First-principles data

## Cd₃SSeTe in No. 156
r2SCAN results
energy of formation: -0.7 eV/atom

## Hf5C2N3 in R-3m, +1.2% biaxial strain in the (0001) plane
PBE results
density of states within about 0.2 eV of the Fermi level: 0.229 states/eV per atom
energy relative to the unstrained cell: 5.690 meV/atom
mean in-plane stress, positive in tension: 6.275 GPa

## ordered Hf₀.₂₅Zr₀.₂₅Ti₀.₅O₂ in No. 21, under biaxial strain of +2% in the (100) plane
r2SCAN results
longest distance from Zr to its first shell of neighbours: 2.185 Å
strain normal to the (100) plane: -2.343 %

## rock-salt HfN in No. 225, at a pressure of 4 GPa
PBE results
density of states within about 0.2 eV of the Fermi level: 0.301 states/eV per atom
mean Fermi velocity: 11.06 10⁵ m/s

## Y₆PbSn in No. 123
SevenNet-l3i5 (machine-learned potential) results
elastic constant C44: 25.46 GPa

## Mg10AlAs in Amm2
PBEsol results
density of states within about 0.4 eV of the Fermi level: 0.391 states/eV per atom

## InGa₂N₂As in No. 156
PBEsol results
density: 6.101 g/cm³
mean distance to the nearest neighbour: 2.096 Å
lattice constant a: 3.544 Å
lattice constant c: 8.939 Å
mean distance from the N site to its 4 nearest neighbours: 2.116 Å

## Sc₂ZnO₄ in No. 160
rigid-ion Morse (force field) results
shear modulus (Hill average): 55.18 GPa
Young's modulus (Hill average): 149.2 GPa
elastic constant C11: 276.8 GPa
elastic constant C12: 205.1 GPa
elastic constant C13: 91.10 GPa
elastic constant C33: 226.1 GPa

## Sn4Ge3Si5 in Cm, +3% biaxial strain in the (100) plane, other dimensions held
SevenNet-l3i5 (machine-learned potential) results
energy relative to the unstrained cell: 18.08 meV/atom
mean in-plane stress, positive in tension: 3.323 GPa

## K₂ZrMoO₆ in No. 123
PBE results
energy of formation: -2.4 eV/atom

## NbSiC₂ in No. 160
PW91 results
density of states within about 0.2 eV of the Fermi level: 0.465 states/eV per atom
mean Fermi velocity: 3.357 10⁵ m/s

## CoWP in No. 62, at a pressure of 3 GPa
PBE results
longest distance from W to its first shell of neighbours: 3.084 Å
change in volume: -1.072 %